DFT results

With r²SCAN+rVV10, we obtain for one H2O molecule in amorphous HfSiO4 (at one cell's bottleneck, in a ring of 2 Hf, 5 Si and 7 O atoms, centred 1.82 Å from the nearest atom of the undisturbed glass, closest contact H to O 1.77 Å, at the transition state) (remark: a learned potential made the glass; for the intact gas, which may also react with the glass) a Bader charge of the molecule of 0.00 e, a longest bond length in the molecule of 0.977 Å, a largest displacement of an atom of the glass of 0.77 Å and a strain energy of the glass of 0.58 eV.
With r²SCAN+rVV10, we obtain for one NH3 molecule in low-k organosilicate glass (SiCOH) with a 1:3 CH3:Si ratio (Si30C10O55H30 supercell) (most favorable site in one cell, center to nearest glass atom 2.68 Å before insertion, shortest contact after insertion 2.51 Å for H–H, no thermal motion) (remark: the glass is a bond-switching model) a Bader charge of the molecule of 0.02 e, a longest bond length in the molecule of 1.021 Å, a largest displacement of an atom of the glass of 0.24 Å and a strain energy of the glass of 0.02 eV.
With r²SCAN+rVV10, we obtain for one NO molecule in phosphosilicate glass (P/Si molar ratio 0.125, simulated as Si32P4O74) (static geometry at the minimum-energy site of one simulation cell, centre 2.77 Å from the closest atom of the guest-free glass, closest contact N···O = 2.64 Å) (remark: the glass is a bond-switching model; the search can miss sites where the gas takes an electron or reacts) a Bader charge of the molecule of -0.02 e, a share of the free molecule's spin that stays on it of 0.97, a bond length in the molecule of 1.167 Å, a largest displacement of an atom of the glass of 0.20 Å and a strain energy of the glass of 0.01 eV.
Calculations on one CO2 molecule in BPSG (Si28B6P4O75 model, Si:B:P = 14:3:2) (static geometry at the minimum-energy site of one simulation cell, centre 2.88 Å from the closest atom of the guest-free glass, closest contact O···B = 2.71 Å) with r²SCAN+rVV10 (remark: the glass is a bond-switching model) yield a Bader charge of the molecule of -0.01 e, a longest bond length in the molecule of 1.170 Å, a largest displacement of an atom of the glass of 0.18 Å and a strain energy of the glass of 0.06 eV.
Calculations on one HF molecule in non-crystalline SiO2 (saddle point at a single cell's diffusion bottleneck, in an Si8O8 ring, centered 2.17 Å from the closest atom of the guest-free glass, closest contact d(H–O) = 1.58 Å) with r²SCAN+rVV10 (remark: a learned potential made the glass) yield a Bader charge of the molecule of -0.05 e, a bond length in the molecule of 0.948 Å, a largest displacement of an atom of the glass of 0.37 Å and a strain energy of the glass of 0.22 eV.
With r²SCAN+rVV10, we obtain for one Cl2 molecule in porous organosilicate glass (SiCOH) with a CH3:Si ratio of 2:3 (Si27C18O45H54 model) (at the saddle point of the hop through one cell's limiting aperture, centered 2.9 Å from the closest atom of the undeformed glass, nearest contact Cl–H 3.04 Å) (remark: the glass is a bond-switching model; for the intact gas, which may also react with the glass; what the saddle joins is unconfirmed; one of the path's saddles is unconfirmed, so the barrier may be too low; the top is approximate, as no saddle converged) a Bader charge of the molecule of 0.00 e, a bond length in the molecule of 1.982 Å, a largest displacement of an atom of the glass of 0.37 Å and a strain energy of the glass of 0.01 eV.
With r²SCAN+rVV10, we obtain for one CO molecule in hydrogenated amorphous silicon nitride (SiN:H) with 20% H (modelled as Si44N62H26) (at one cell's lowest site, centred 2.07 Å from the nearest atom of the undisturbed glass, closest contact C to H 2.00 Å, at rest) (remark: the glass is a bond-switching model; for the intact gas, which may also react with the glass) a Bader charge of the molecule of -0.08 e, a bond length in the molecule of 1.141 Å, a largest displacement of an atom of the glass of 0.40 Å and a strain energy of the glass of 0.14 eV.
With r²SCAN+rVV10, we obtain for one HCl molecule in non-crystalline Si4O5N2 (transition state at the bottleneck of one cell, in a ring of 7 Si, 3 N and 4 O atoms, centered 2.23 Å from the nearest atom of the unperturbed glass, shortest contact H–O 1.62 Å) (remark: a learned potential made the glass; for the intact gas, which may also react with the glass; the top is approximate, as no saddle converged) a Bader charge of the molecule of -0.03 e, a bond length in the molecule of 1.322 Å, a largest displacement of an atom of the glass of 0.42 Å and a strain energy of the glass of 0.69 eV.
With r²SCAN+rVV10, we obtain for one HCl molecule in hybrid organosilica glass (SiCOH) with CH2 substituted for one in four bridging oxygens (simulation cell Si32C16O48H32) (static geometry at the minimum-energy site of one simulation cell, centre 2.99 Å from the closest atom of the guest-free glass, closest contact H···O = 1.77 Å) (remark: the glass is a bond-switching model) a Bader charge of the molecule of -0.03 e, a bond length in the molecule of 1.314 Å, a largest displacement of an atom of the glass of 0.06 Å and a strain energy of the glass of 0.03 eV.
Calculations on one HF molecule in hydrogenated amorphous silicon carbonitride (a-SiCN:H, 39 at.% H, Si36N22C28H54 cell) (one cell's bottleneck site, center-to-nearest-atom distance 1.91 Å in the unperturbed glass, closest contact pair H/H at 1.88 Å, evaluated at the saddle point) with r²SCAN+rVV10 (remark: the glass is a bond-switching model; for the intact gas, which may also react with the glass) yield a Bader charge of the molecule of -0.02 e, a bond length in the molecule of 0.937 Å, a largest displacement of an atom of the glass of 0.37 Å and a strain energy of the glass of 0.06 eV.
Calculations on one N2 molecule in non-crystalline Al2SiO5 (static geometry at the minimum-energy site of one simulation cell, centre 2.71 Å from the closest atom of the guest-free glass, closest contact N···Al = 2.34 Å) with r²SCAN+rVV10 (remark: a learned potential made the glass) yield a Bader charge of the molecule of -0.04 e, a bond length in the molecule of 1.111 Å, a largest displacement of an atom of the glass of 0.09 Å and a strain energy of the glass of 0.10 eV.
Calculations on one H2 molecule in amorphous ZrO2 (at one cell's bottleneck, in a ring of 4 Zr and 4 O atoms, centred 1.66 Å from the nearest atom of the undisturbed glass, closest contact H to O 1.57 Å, at the transition state) with r²SCAN+rVV10 (remark: a learned potential made the glass; for the intact gas, which may also react with the glass) yield a Bader charge of the molecule of -0.05 e, a bond length in the molecule of 0.764 Å, a largest displacement of an atom of the glass of 0.42 Å and a strain energy of the glass of 0.55 eV.